Simulation summary

tetragonal Ca2AgInSe4 (I-42m) by DFT-PBEsol → incompressibility 42 GPa